Simulation summary

Within GGA-PBEsol, Ag5In3O4 (Cm) is found to have a volume per atom of 18.5 Å^3/atom.
F12MgMn3Rb4 (Im-3m) was studied in PBE+U, where its volume per atom equals 15.5 Å^3/atom.
Within GGA-PBE, C3Hf2NTi2 (R3m) (+1.6% uniaxial strain along [1-100]) is found to have a volume per atom of 11.4 Å^3/atom.
Co3NiSi8 (I4/mmm) (+2% biaxial strain in the (001) plane) was studied in GFN1-xTB (tight binding), where its volume per atom equals 14.1 Å^3/atom.